First-principles data

G0W0@ωB97X-D3(BJ)//ωB97X-D3(BJ) run on gaseous Sn(hmds)(OH), name: (bis(trimethylsilyl)amido)(hydroxo)tin (remark: not checked against measurements) finished: vertical ionization energy from occupied level 20 (counted from the HOMO, degenerate levels as one) = 29.5 eV
G0W0@ωB97X-D3(BJ)//ωB97X-D3(BJ) run on gaseous SnMe3(dmae), name: (2-dimethylaminoethoxo)trimethyltin (remark: not checked against measurements) finished: vertical ionization energy from occupied level 20 (counted from the HOMO, degenerate levels as one) = 22.2 eV, vertical ionization energy from occupied level 21 (counted from the HOMO, degenerate levels as one) = 23.1 eV, vertical ionization energy from occupied level 22 (counted from the HOMO, degenerate levels as one) = 23.6 eV, vertical ionization energy from occupied level 23 (counted from the HOMO, degenerate levels as one) = 28.6 eV, vertical ionization energy from occupied level 24 (counted from the HOMO, degenerate levels as one) = 29.6 eV